Calculated properties

formula, case, method, remark, energy change on moving the solute from a substitutional site in bulk Ru to the most stable segregation site [eV]
As at the Σ7 (21-30)[0001] symmetric tilt grain boundary in hcp Ru, one solute atom per 0.61 nm², PBEsol, the same calculation in r2SCAN missed its lab check, -1.67